Simulation summary

formula & system & method & remark & thermodynamic threshold (T = 0 K) [eV] \\
\hline
the gas-phase dissociative ionization e⁻ + Ge(dmamp)2 → Ge(dmamp)⁺ + dmamp + 2 e⁻ & dmamp: 1-dimethylamino-2-methyl-2-propoxo & PBE0-D3(BJ)//ωB97X-D3(BJ) & not checked against measurements & 9.04 \\
gas-phase dissociative ionization e⁻ + GaF3(OMe2) → GaF2(OMe2) + F⁺ + 2 e⁻ & - & ωB97M-V//ωB97X-D3(BJ) & not checked against measurements & 22.97 \\
dissociative ionization of gas-phase C2F5 by electron impact to give C2F4⁺ + F + 2e⁻ & parent molecule: pentafluoroethyl radical & ωB97M-V//ωB97X-D3(BJ) & not checked against measurements & 12.88 \\
gas-phase dissociative electron attachment e⁻ + Mo(NtBu)F2 → MoF2 + NtBu⁻ & - & PBE0-D3(BJ)//ωB97X-D3(BJ) & not checked against measurements & 4.57 \\
the gas-phase dissociative electron attachment e⁻ + HfCl3(NEt2) → HfCl3⁻ + NEt2 & - & PBE0-D3(BJ)//ωB97X-D3(BJ) & not checked against measurements & 2.91 \\
gas-phase ion-pair formation e⁻ + InMe2(hfac) → InMe(hfac)⁺ + CH3⁻ + e⁻ & hfac: hexafluoroacetylacetonato & B2GP-PLYP-D3(BJ)//ωB97X-D3(BJ) & not checked against measurements & 9.48 \\
reaction Ir(NH2)(g) + e⁻ → Ir⁺(g) + NH2⁻(g) + e⁻ & - & PBE0-D3(BJ)//ωB97X-D3(BJ) & not checked against measurements; a ground state's spin is unsure & 11.35 \\
the gas-phase dissociative ionization e⁻ + Co(CO)2(NO)(PH3) → Co(CO)2(NO) + PH3⁺ + 2 e⁻ & - & B2GP-PLYP-D3(BJ)//ωB97X-D3(BJ) & not checked against measurements & 11.15 \\
gas-phase dissociative ionization e⁻ + LaCl3(NHMe2) → LaCl2(NHMe2) + Cl⁺ + 2 e⁻ & - & r2SCAN-D4//ωB97X-D3(BJ) & not checked against measurements & 18.61 \\
Pd⁻ + CO channel in DEA to Pd(CO) in the gas phase & - & PBE0-D3(BJ)//ωB97X-D3(BJ) & not checked against measurements & 1.40 \\
gas-phase dissociative electron attachment e⁻ + Sn(tBu)(NMe2)3 → Sn(tBu)(NMe2)2 + NMe2⁻ & - & PBE0-D3(BJ)//ωB97X-D3(BJ) & not checked against measurements & 1.89 \\
dissociative electron attachment to gas-phase GeBr2I2 yielding GeBr2I⁻ + I & - & PBE0-D3(BJ)//ωB97X-D3(BJ) & not checked against measurements & -1.35 \\
the gas-phase dissociative electron attachment e⁻ + CFCl2Br → CFCl2 + Br⁻ & - & ωB97M-V//ωB97X-D3(BJ) & not checked against measurements & -0.75 \\
loss of H⁻ from Si(O)H on gas-phase electron attachment to leave neutral SiO & - & r2SCAN-D4//ωB97X-D3(BJ) & not checked against measurements & 0.51 \\
formation of [SiF2]⁻ together with rearranged [SiH3O]⁺ by electron impact on SiF2(OSiH3)(g) & - & CCSD(T)//ωB97X-D3(BJ) & not checked against measurements & 9.58 \\
electron-impact ion-pair formation from gas-phase AlCl(OH) giving Al(OH)⁺ and Cl⁻ & - & CCSD(T)//ωB97X-D3(BJ) & not checked against measurements & 8.39 \\
dissociative ionization of gaseous ZrHF3 into ZrF3 + H⁺ + 2 e⁻ by electron impact & - & B2GP-PLYP-D3(BJ)//ωB97X-D3(BJ) & not checked against measurements & 16.64 \\
the gas-phase dissociative ionization e⁻ + MoCl4(OiPr) → MoCl3(OiPr)⁺ + Cl + 2 e⁻ & - & ωB97M-V//ωB97X-D3(BJ) & not checked against measurements & 10.27 \\
gas-phase ion-pair formation e⁻ + MoCp(OH)2 → MoCp(OH)⁺ + OH⁻ + e⁻ & - & PBE0-D3(BJ)//ωB97X-D3(BJ) & not checked against measurements; a ground state's spin is unsure & 8.06 \\
electron-impact ion-pair formation from gas-phase PtCl3 giving PtCl2⁺ and Cl⁻ & - & CCSD(T)//ωB97X-D3(BJ) & not checked against measurements & 8.90 \\
gas-phase dissociative electron attachment e⁻ + BMe2(PH3) → BMe2⁻ + PH3 & - & B2GP-PLYP-D3(BJ)//ωB97X-D3(BJ) & not checked against measurements & 0.94 \\
the gas-phase dissociative electron attachment e⁻ + SnOCl → SnO⁻ + Cl & - & CCSD(T)//ωB97X-D3(BJ) & not checked against measurements & 1.06 \\
the gas-phase dissociative ionization e⁻ + Rh(SiH3) → Rh + SiH3⁺ + 2 e⁻ & - & B2GP-PLYP-D3(BJ)//ωB97X-D3(BJ) & not checked against measurements; a ground state's spin is unsure; an atom's spin-orbit lowering may be too small & 10.85 \\
gas-phase dissociative electron attachment e⁻ + InH2Me → InH2 + CH3⁻ & - & CCSD(T)//ωB97X-D3(BJ) & not checked against measurements & 2.68 \\
gas-phase dissociative electron attachment e⁻ + AsHPh → AsH⁻ + Ph & - & CCSD(T)//ωB97X-D3(BJ) & not checked against measurements & 2.02 \\
the gas-phase dissociative ionization e⁻ + Ru(CO)4(PH3) → Ru(CO)4 + PH3⁺ + 2 e⁻ & - & ωB97M-V//ωB97X-D3(BJ) & not checked against measurements & 11.04 \\
gas-phase electron-impact dissociative ionization e + Rh(OAc)3 → Rh(OAc)2⁺ + OAc + 2e & - & ωB97M-V//ωB97X-D3(BJ) & not checked against measurements; a ground state's spin is unsure & 11.67 \\
gas-phase ion-pair formation e⁻ + Mo(MeCp)(CO)2(NO) → Mo(MeCp)(CO)(NO)⁻ + CO⁺ + e⁻ & - & ωB97M-V//ωB97X-D3(BJ) & not checked against measurements & 14.79 \\
NH2⁻ formation from gaseous TiF2(NH2) by electron-induced ion-pair dissociation, leaving TiF2⁺ & - & ωB97M-V//ωB97X-D3(BJ) & not checked against measurements & 11.24 \\
the gas-phase dissociative electron attachment e⁻ + PH(CF3) → P(CF3) + H⁻ & - & B2GP-PLYP-D3(BJ)//ωB97X-D3(BJ) & not checked against measurements & 2.70 \\
the gas-phase dissociative electron attachment e⁻ + BHI → BH + I⁻ & - & r2SCAN-D4//ωB97X-D3(BJ) & not checked against measurements & 0.37 \\
gas-phase dissociative ionization e⁻ + HfCl3(NHtBu) → HfCl3 + NHtBu⁺ (rearranged) + 2 e⁻ & - & PBE0-D3(BJ)//ωB97X-D3(BJ) & not checked against measurements & 9.38 \\